At the CCSD(T)//ωB97X-D3(BJ) level, the GeH(NH2)2⁺ + NH2 + 2e⁻ channel in electron ionization of gas-phase GeH(NH2)3 (remark: not checked against measurements) shows a reaction threshold energy from thermochemistry at 0 K of 10.02 eV.

At the transition-state theory on rev-vdW-DF2//r²SCAN+rVV10 level, the reaction [C4H9S]* + HfCl4 → Cl* + [C4H9S]HfCl3 at a full inhibitor layer of butanethiol (bound by BuSH → C4H9S* + ½ H2; 6.1 per nm²) on clean Cu(111) (surface cell area 1.48 nm², p = 10 Pa) (remark: not checked against measurements; from a constrained structure, not a true saddle; the final products' energy is unknown; with estimated vibrations) shows a log10(net TOF / s⁻¹) at 150 °C, without competing reactions of -43.1, a log10(net TOF / s⁻¹) at 250 °C, without competing reactions of -34.8 and a log10(net TOF / s⁻¹) at 350 °C, without competing reactions of -29.2.

According to r²SCAN molecular dynamics, one impact of a neutral 15 eV Ar atom on clean Mo(110) (perpendicular incidence, nominal impact point 0.1 Å from the midpoint of the top layer's widest interatomic gap, incidence axis 1.56 and 1.72 Å from Mo atoms in that layer, T_s = 0 K, depth zero at the host's topmost atom and increasing into the bulk) (remark: one trajectory, not a mean) has a ΔE_pot(t = 1.3 fs) of -0.03 eV, a ΔE_pot(t = 8.9 fs) of 0.03 eV, a ΔE_pot(t = 16.6 fs) of 0.38 eV, a ΔE_pot(t = 24.4 fs) of 1.51 eV, a ΔE_pot(t = 32.9 fs) of 5.01 eV and a ΔE_pot(t = 41.6 fs) of 10.31 eV.

At the ωB97M-V/SMD//B3LYP-D4 level, the reaction in which two HF molecules split the Si–C bond of SiF3–CH3 (a cluster model of a low-dielectric-constant organosilicate) in water (explicit solvation by 3 extra waters, 1 molar etchant in preassociated form, associative channel) (remark: this method missed its lab check) shows a reactant complex (RC) electronic energy relative to infinitely separated reactants of -18.6 kJ/mol, an electronic energy of the first saddle point (Si–F bond making with H transfer) relative to the separated-reactant asymptote of -9.0 kJ/mol, an E_elec rel. to isolated reactants (INT, adduct) of -27.2 kJ/mol, an electronic energy of the second transition state relative to the separated reactants (Si-F forms, Si-C breaks and H transfer) of 85.0 kJ/mol and an E_el(product complex) − E_el(separated reactants) of -141.6 kJ/mol.

At the ωB97M-V//ωB97X-D3(BJ) level, the gas-phase dissociation InEtCl⁻ → InEt⁻ + Cl (remark: not checked against measurements) shows a D(0 K) of 4.78 eV.

At the r²SCAN with HSE06 band edges level, Sc on Si's site in Si2ON2 (space group Cmc21) (remark: a further charge may be stable; this method missed its lab check) shows a most positive stable charge of 0.00 e and a lowest value of q among the stable charge states of -3 e.

According to r²SCAN-D4//ωB97X-D3(BJ), the gas-phase dissociative ionization e⁻ + HfCp(OMe)3 → Hf(OMe)3 + Cp⁺ + 2 e⁻ (remark: not checked against measurements) has a reaction threshold energy from thermochemistry at 0 K of 12.17 eV.

According to r²SCAN+rVV10, Sc-doped wurtzite GaN (33.3% of cations replaced), dopants in full columns along [0001] (fully relaxed Ga32Sc16N48 supercell, single-domain) (remark: this method missed its lab check) has a 33 component of the piezoelectric strain tensor d of 10.4 pm/V, a 31 component of the piezoelectric strain tensor d of -4.2 pm/V, a 15 component of the piezoelectric strain tensor d of -3.6 pm/V and a thin-film piezoelectric coefficient d33,f along c, substrate-clamped of 6.30 pm/V.

According to a collision-limit estimate on ωB97M(2)//PBE0-D3(BJ) with Lindemann falloff, the gas-phase reaction RhF6 → RhF5 + F (remark: not checked against measurements) has a decadic logarithm of the maximum rate coefficient in s⁻¹ at 300 °C in 100 Pa of N2 of -0.9.

According to r²SCAN+rVV10//rev-vdW-DF2, N2/RuSi(110) (CsCl-type, Ru/Si-terminated) (remark: the same calculation in rev-vdW-DF2 missed its lab check on binding energies) has a ΔG_ads (harmonic approximation, 200 °C, 10 Pa) of 0.51 eV, a ΔG_ads (harmonic approximation, 300 °C, 10 Pa) of 0.74 eV and a ΔG_ads (harmonic approximation, 400 °C, 10 Pa) of 0.95 eV.

According to transition-state theory on r²SCAN+rVV10, the reaction Cl* + SiHCl3 → H* + SiCl4 on Cl-terminated Si0.5Ge0.5(100)-(2×1) (one Cl per dimer atom) (surface cell area 1.22 nm², p = 10 Pa) (remark: this method missed its lab check on sticking probabilities; one random arrangement of the alloy) has an activation energy of the reaction from the adsorbed state, from the local Arrhenius slope at 250 °C of 1.70 eV, a log10 of the prefactor of the reaction from the adsorbed state in s⁻¹ at 250 °C of 11.6, a base-10 logarithm of the unimolecular rate constant from the adsorbed state in s⁻¹ at 250 °C of -4.8, a log10 of the rate constant of the reverse reaction in s⁻¹ at 250 °C of -7.1 and a log10 of the reactive sticking coefficient at 250 °C of -19.2.

At the r²SCAN-D4//ωB97X-D3(BJ) level, the gas-phase dissociative ionization e⁻ + Ni(OH)(acac) → Ni(OH)⁺ + acac + 2 e⁻ (acac: acetylacetonato) (remark: not checked against measurements) shows a reaction threshold energy from thermochemistry at 0 K of 12.71 eV.

According to ωB97X-D3(BJ), gaseous CoCl2(tmeda) (name: dichloro(tetramethylethylenediamine)cobalt) has a zero-point energy of 6.292 eV.

At the ωB97M-V/SMD//B3LYP-D4 with no outer waters level, the aqueous conversion of [Co(C3H4N2)(OH)(H2O)4]⁺ (octahedral, quartet, ligand bound by 1 ring N, protonated at ring N) to [Co(C3H4N2)(OH)(H2O)3]⁺ (trigonal bipyramidal, quartet, ligand bound by 1 ring N, protonated at ring N) (balanced by liquid water; ligand, in any protonation state: imidazole) (remark: not checked against measurements) shows a ΔG°(25 °C) of 4.6 kJ/mol.

According to r²SCAN+rVV10, the etch step *RuO + *Cl → RuOCl(g) (the Ru is an adatom, and takes Cl from the terrace) on Ru(0001) bearing 1.0 terrace Cl per nm² (1.01 nm² surface cell) (remark: not checked against measurements; a higher saddle may lie on the way) has a reaction barrier of 0.48 eV and a reverse barrier height referenced to the adsorbed products of 0.47 eV.

According to rev-vdW-DF2 on r²SCAN+rVV10 geometries, one Pt adatom on freestanding monolayer h-BN with a ring vacancy of six atoms whose 6 edge atoms each bear one H (remark: the same calculation in r2SCAN+rVV10 missed its lab check; a lower state that displaces an atom of the sheet isn't counted) has an E_ads at the most favorable site, referenced to the isolated atom, positive for binding of 1.98 eV and an energy relative to an adatom on the pristine sheet at its deepest site of -0.20 eV.